## potassium tetrafluoromanganate(III) (space group #12)
r2SCAN+U+rVV10 results
remark: the magnetic order is undecided
maximum on-site magnetic moment: 3.23 μ_B
saturation magnetic polarisation Js: 0.53 T
energy advantage of parallel spin alignment over the best alternative arrangement: 0.0 meV per magnetic atom
measured: KMnF4 (P21/c): ordered moment = 3.06 μB (for Mn, low temperature, neutron diffraction)

## TaV3B6C2 (space group #191)
r2SCAN results
maximum on-site magnetic moment: 1.19 μ_B
saturation magnetic polarisation Js: 0.12 T
magnitude of the spin polarisation P at the Fermi energy: 5 %
energy advantage of parallel spin alignment over the best alternative arrangement: -62 meV per magnetic atom

## NaLaNiWO6 (space group #4)
r2SCAN results
maximum on-site magnetic moment: 1.64 μ_B
saturation magnetic polarisation Js: 0.00 T
energy advantage of parallel spin alignment over the best alternative arrangement: -11 meV per magnetic atom

## LaCoAl3 (space group I4mm)
r2SCAN results
maximum on-site magnetic moment: 1.23 μ_B
saturation magnetic polarisation Js: 0.00 T
magnitude of the spin polarisation P at the Fermi energy: 0.0 %
energy advantage of parallel spin alignment over the best alternative arrangement: -12 meV per magnetic atom

## Gd4ThCN4 (space group I4/mmm)
r2SCAN results
remark: the magnetic order is undecided
maximum on-site magnetic moment: 6.94 μ_B
saturation magnetic polarisation Js: 0.00 T
magnitude of the spin polarisation P at the Fermi energy: 0.0 %
energy advantage of parallel spin alignment over the best alternative arrangement: -1 meV per magnetic atom

## FeSn2F7 (space group Cmcm)
r2SCAN+U+rVV10 results
maximum on-site magnetic moment: 4.08 μ_B
saturation magnetic polarisation Js: 0.00 T
energy advantage of parallel spin alignment over the best alternative arrangement: -29 meV per magnetic atom

## CuFe3O6 (space group #146)
r2SCAN results
maximum on-site magnetic moment: 3.70 μ_B
saturation magnetic polarisation Js: 0.36 T
energy advantage of parallel spin alignment over the best alternative arrangement: -199 meV per magnetic atom

## CaLa2NiO6 (space group #36)
r2SCAN+U results
maximum on-site magnetic moment: 1.84 μ_B
saturation magnetic polarisation Js: 0.15 T

## CoPO4·H2O (space group #15)
r2SCAN+U results
maximum on-site magnetic moment: 3.00 μ_B
saturation magnetic polarisation Js: 0.00 T
energy advantage of parallel spin alignment over the best alternative arrangement: -28 meV per magnetic atom

## coffinite (uranium(IV) silicate)
r2SCAN results
maximum on-site magnetic moment: 1.67 μ_B
saturation magnetic polarisation Js: 0.00 T
energy advantage of parallel spin alignment over the best alternative arrangement: -6 meV per magnetic atom

## La6OsBi2 (space group P-62m)
r2SCAN+rVV10 results
maximum on-site magnetic moment: 0.37 μ_B
saturation magnetic polarisation Js: 0.16 T
magnitude of the spin polarisation P at the Fermi energy: 23 %
energy advantage of parallel spin alignment over the best alternative arrangement: 56 meV per magnetic atom

## ZrCo3BeB (space group #191)
r2SCAN results
maximum on-site magnetic moment: 0.62 μ_B
saturation magnetic polarisation Js: 0.06 T
magnitude of the spin polarisation P at the Fermi energy: 15 %
energy advantage of parallel spin alignment over the best alternative arrangement: -4 meV per magnetic atom

## LiZnVF7 (space group #2)
r2SCAN+U results
remark: the magnetic order is undecided
maximum on-site magnetic moment: 0.78 μ_B
saturation magnetic polarisation Js: 0.10 T
energy advantage of parallel spin alignment over the best alternative arrangement: 0.0 meV per magnetic atom

## GaCrF6 (space group #148)
r2SCAN+U results
maximum on-site magnetic moment: 2.42 μ_B
saturation magnetic polarisation Js: 0.38 T
energy advantage of parallel spin alignment over the best alternative arrangement: 1 meV per magnetic atom

## Nd2FeAlO6 (space group #14)
r2SCAN+U results
remark: 4f moments left out
maximum on-site magnetic moment: 4.00 μ_B
saturation magnetic polarisation Js: 0.00 T
energy advantage of parallel spin alignment over the best alternative arrangement: -10 meV per magnetic atom

## FeRh3PdAl3 (space group #166)
r2SCAN results
maximum on-site magnetic moment: 3.29 μ_B
saturation magnetic polarisation Js: 0.00 T
magnitude of the spin polarisation P at the Fermi energy: 0.0 %
energy advantage of parallel spin alignment over the best alternative arrangement: -58.7 meV per magnetic atom

## VAu (space group #123)
PBE results
maximum on-site magnetic moment: 1.64 μ_B
saturation magnetic polarisation Js: 0.00 T
magnitude of the spin polarisation P at the Fermi energy: 0.0 %
energy advantage of parallel spin alignment over the best alternative arrangement: -86 meV per magnetic atom

## Ba2VSi2O7Br (space group #100)
HSE06 results
maximum on-site magnetic moment: 1.51 μ_B
saturation magnetic polarisation Js: 0.00 T
energy advantage of parallel spin alignment over the best alternative arrangement: -5 meV per magnetic atom

## CrVO3 (space group #148)
r2SCAN+U+rVV10 results
maximum on-site magnetic moment: 2.40 μ_B
saturation magnetic polarisation Js: 0.00 T
energy advantage of parallel spin alignment over the best alternative arrangement: -24 meV per magnetic atom

## TaVN2 (space group #194)
r2SCAN results
maximum on-site magnetic moment: 1.48 μ_B
saturation magnetic polarisation Js: 0.00 T
magnitude of the spin polarisation P at the Fermi energy: 0.0 %
energy advantage of parallel spin alignment over the best alternative arrangement: -142 meV per magnetic atom

## MnNi2Pt (space group #123)
PBE results
maximum on-site magnetic moment: 3.39 μ_B
saturation magnetic polarisation Js: 1.12 T
magnitude of the spin polarisation P at the Fermi energy: 5 %
energy advantage of parallel spin alignment over the best alternative arrangement: 39 meV per magnetic atom

## MnNbBO5 (space group #15)
r2SCAN+U results
maximum on-site magnetic moment: 4.12 μ_B
saturation magnetic polarisation Js: 0.00 T
energy advantage of parallel spin alignment over the best alternative arrangement: -0.7 meV per magnetic atom

## Li3MnF5 (space group #36)
PBE results
maximum on-site magnetic moment: 4.07 μ_B
saturation magnetic polarisation Js: 0.00 T
energy advantage of parallel spin alignment over the best alternative arrangement: -33 meV per magnetic atom

## Ag3FeSc3RhO9 (space group #156)
r2SCAN+U results
maximum on-site magnetic moment: 3.72 μ_B
energy advantage of parallel spin alignment over the best alternative arrangement: -268 meV per magnetic atom